wurtzite BeS [P63mc], at 4.5 GPa by HSEsol => atomic volume 14 Å³/atom
MoCu2Al [P4mm] by PBEsol => atomic volume 13 Å³/atom
Ag2CuPS4 [I-4] by r2SCAN => atomic volume 20 Å³/atom
ordered Ba0.25Ca0.75Te [Pm-3m] by vdW-DF-cx => atomic volume 35 Å³/atom